* RhCa2Si (Amm2, no. 38): r2SCAN meta-GGA enthalpy of formation -0.63 eV per atom
* SnCuZr (P63/mmc, no. 194): HSE06 hybrid DFT (remark: doubtful: it includes the strain energy of another functional's geometry) structural energy difference relative to the P63mc form 4.11 meV atom⁻¹
* Ba3P2O8 (R-3m, no. 166), strained +6.75% in shear between [1-100] and [11-20]: HISS calculated direct gap Eg,dir 7.905 eV
* S (P3221, no. 154): r2SCAN meta-GGA calculated energy gap 2.58 eV; vs experimental value: S (Fddd): band gap 2.5 eV
* Nb5TaS6 (P-31m, no. 162), +3% biaxial (0001) strain at constant perpendicular cell length: HSE06 hybrid DFT near-Fermi-level density of states (DOS, window half-width ≈ 0.4 eV) 0.522 states/eV per atom, strain-induced change in total energy 34.44 meV atom⁻¹, average in-plane stress (tensile positive) 11.43 GPa
* AlIn3PSb3 (P3m1, no. 156): PET-MAD-S 1.6 (machine-learned potential) enthalpy of formation -0.20 eV per atom
* SnRh3CaGe (P-6m2, no. 187): r2SCAN meta-GGA B0 135 GPa
* Y4InZn (P4/mmm): DFT (PBEsol) lowest zone-centre optic mode frequency (negative when imaginary) 65.84 cm-1
* AgAu2Pd2La (Imm2, no. 44): DFT-LDA near-Fermi-level density of states (DOS, window half-width ≈ 0.4 eV) 0.261 states/eV per atom
* Bi4Mg5Ca (P-3m1, no. 164): DFT (PBEsol) B0 39 GPa
* ZrRuAuZn (Pmmm): SevenNet-l3i5 (machine-learned potential) lowest zone-centre optic mode frequency (negative when imaginary) 66.00 cm-1
* In3GaSb4 (I-42m): PET-OMAD-S (machine-learned potential) cell volume per atom 33.0 Å3/atom
* HfSc2O (Cmmm, no. 65): r2SCAN meta-GGA enthalpy of formation -1.55 eV per atom
* Sn2Pb3Se4Te (R3m, no. 160), strained +4.5% in shear between [0001] and [1-100]: DFT (PBEsol) lowest zone-centre optic mode frequency (negative when imaginary) 21.11 cm-1
* Ga2Cu2SrBa (P-3m1, no. 164): r2SCAN meta-GGA ρph(300 K) in the ab plane 31.51 μΩ-cm, ρph(300 K) along c 79.12 μΩ-cm, λe-ph 0.664, electronic MFP λe (T = 300 K) 3.674 nm
* GeS (P21/m, no. 11): HSE06+D3(BJ) (remark: doubtful) calculated energy gap 0.52 eV; vs experimental value: GeS (Pnma): band gap 1.65 eV